Computed values

| formula | system | method | remark | result |
|---|---|---|---|---|
| amorphous In-Zn oxide (In:Zn = 1:5) | Zn atom (bonded to 3 O and 1 H; to 4 O without the defect; 1.69 Å from the defect) at an O vacancy holding two H (charge 0; as two H on metals; the missing O was bonded to 4 Zn; nearest metals Zn at 1.7 Å, Zn at 2.0 Å, Zn at 2.1 Å, Zn at 2.6 Å and In at 3.1 Å) | DFT (r2SCAN) | such values missed their lab check; a learned potential made the glass; the sign means little, as η is near 1 | electric quadrupole interaction constant C_Q(⁶⁷Zn) 28.1 MHz; electric field gradient asymmetry parameter 0.91 |
| amorphous Ga-Zn-O with Ga:Zn = 1:2 | Zn atom (bonded to 4 O; 2.40 Å from the defect) at interstitial H (charge +1; as a hydroxyl; nearest metals Zn at 2.3 Å, Zn at 2.4 Å, Ga at 2.5 Å, Zn at 2.8 Å and Zn at 3.0 Å) | DFT (r2SCAN) | such values missed their lab check; a learned potential made the glass; the sign means little, as η is near 1 | electric quadrupole interaction constant C_Q(⁶⁷Zn) -14.0 MHz; electric field gradient asymmetry parameter 0.97 |
| amorphous In-Zn-O with In:Zn = 1:3 | Zn atom (bonded to 5 O; to 4 O without the defect; 2.19 Å from the defect) at an O vacancy (charge +2; the missing O was bonded to 1 In and 2 Zn; nearest metals Zn at 2.2 Å, In at 2.2 Å, Zn at 2.2 Å, Zn at 2.5 Å and Zn at 2.8 Å) | DFT (r2SCAN) | such values missed their lab check; a learned potential made the glass | electric quadrupole interaction constant C_Q(⁶⁷Zn) 27.7 MHz; electric field gradient asymmetry parameter 0.37 |
| non-crystalline In–Ga–Zn oxide with [In]:[Ga]:[Zn] = 1:3:6 | Zn atom (bonded to 3 O; to 4 O without the defect; 1.99 Å from the defect) at an O vacancy holding one H (charge -1; as H on metal; the missing O was bonded to 1 In, 1 Ga and 2 Zn; nearest metals Zn at 1.5 Å, Ga at 1.7 Å, Zn at 2.0 Å, In at 2.6 Å and Ga at 3.5 Å) | LAK on r2SCAN geometries | such values missed their lab check; a learned potential made the glass; metals trap two of the electrons, and in HSE06 such forms are almost never as stable as charge +1 | electric quadrupole interaction constant C_Q(⁶⁷Zn) 30.5 MHz |
| amorphous In-Zn oxide (In:Zn = 1:2) | Zn atom (bonded to 4 O; 3.51 Å from the defect) at an O vacancy holding one H (charge -1; as H on metal; the missing O was bonded to 3 In and 2 Zn; nearest metals In at 1.8 Å, Zn at 2.1 Å, In at 2.3 Å, In at 2.8 Å and Zn at 2.9 Å) | LAK on r2SCAN geometries | such values missed their lab check; a learned potential made the glass; it may ionize in a larger cell; metals trap two of the electrons, and in HSE06 such forms are almost never as stable as charge +1 | electric quadrupole interaction constant C_Q(⁶⁷Zn) -17.6 MHz |
| amorphous Ga-Zn oxide (Ga:Zn = 1:1) | Zn atom (bonded to 4 O; 3.34 Å from the defect) at an O vacancy holding one H (charge -1; as H on metal; the missing O was bonded to 2 Ga and 2 Zn; nearest metals Ga at 1.7 Å, Zn at 2.1 Å, Ga at 2.3 Å, Zn at 2.4 Å and Zn at 2.8 Å) | LAK on r2SCAN geometries | such values missed their lab check; a learned potential made the glass; it may ionize in a larger cell; metals trap two of the electrons | electric quadrupole interaction constant C_Q(⁶⁷Zn) -16.8 MHz |
| amorphous Ga-Zn oxide (Ga:Zn = 1:5) | Zn atom (bonded to 4 O; 2.72 Å from the defect) at an O vacancy (charge 0; the missing O was bonded to 1 Ga and 2 Zn; nearest metals Zn at 1.6 Å, Zn at 1.6 Å, Ga at 2.4 Å, Zn at 2.7 Å and Zn at 2.8 Å) | LAK on r2SCAN geometries | such values missed their lab check; a learned potential made the glass | electric quadrupole interaction constant C_Q(⁶⁷Zn) -16.3 MHz |
| non-crystalline In–Ga–Zn oxide with [In]:[Ga]:[Zn] = 2:1:3 | Zn atom (bonded to 4 O; 2.51 Å from the defect) at an O vacancy holding two H (charge +2; as one H on metal and a hydroxyl; the missing O was bonded to 2 In and 2 Zn; nearest metals In at 2.1 Å, In at 2.2 Å, Zn at 2.6 Å, Zn at 3.1 Å and Zn at 3.2 Å) | HSE06 on r2SCAN geometries | such values missed their lab check; a learned potential made the glass | electric quadrupole interaction constant C_Q(⁶⁷Zn) 23.8 MHz |
| amorphous InGaZnO4 | Zn atom (bonded to 5 O; 3.89 Å from the defect) at interstitial H (charge +1; as a hydroxyl; nearest metals Ga at 2.6 Å, In at 2.7 Å, In at 2.7 Å, Ga at 3.0 Å and Zn at 3.4 Å) | DFT (r2SCAN) | such values missed their lab check; a learned potential made the glass; includes a lasting rearrangement of the glass | electric quadrupole interaction constant C_Q(⁶⁷Zn) 20.5 MHz; electric field gradient asymmetry parameter 0.50 |
| amorphous In-Zn-O with In:Zn = 2:1 | Zn atom (bonded to 4 O; 3.64 Å from the defect) at interstitial H (charge -1; as a hydroxyl; nearest metals Zn at 2.4 Å, In at 2.8 Å, In at 2.9 Å, In at 3.0 Å and In at 3.1 Å) | LAK on r2SCAN geometries | such values missed their lab check; a learned potential made the glass; metals trap two of the electrons, and in HSE06 such forms are almost never as stable as charge +1; the sign means little, as η is near 1 | electric quadrupole interaction constant C_Q(⁶⁷Zn) -22.4 MHz |
| amorphous Ga-Zn oxide (Ga:Zn = 2:1) | Zn atom (bonded to 4 O at 1.93 to 2.09 Å), defect-free, quenched sample 5 | DFT (r2SCAN) | such values missed their lab check; a learned potential made the glass | electric quadrupole interaction constant C_Q(⁶⁷Zn) 23.8 MHz; electric field gradient asymmetry parameter 0.50 |
| non-crystalline In–Ga–Zn oxide with [In]:[Ga]:[Zn] = 1:2:1 | Zn atom (bonded to 3 O and 1 H; to 4 O without the defect; 1.96 Å from the defect) at an O vacancy holding one H (charge -1; as H on metal; the missing O was bonded to 1 In, 1 Ga and 1 Zn; nearest metals Ga at 1.8 Å, Zn at 2.1 Å, In at 2.6 Å, Zn at 3.0 Å and Ga at 3.2 Å) | LAK on r2SCAN geometries | such values missed their lab check; a learned potential made the glass; it may ionize in a larger cell; metals trap two of the electrons, and in HSE06 such forms are almost never as stable as charge +1 | electric quadrupole interaction constant C_Q(⁶⁷Zn) 33.7 MHz |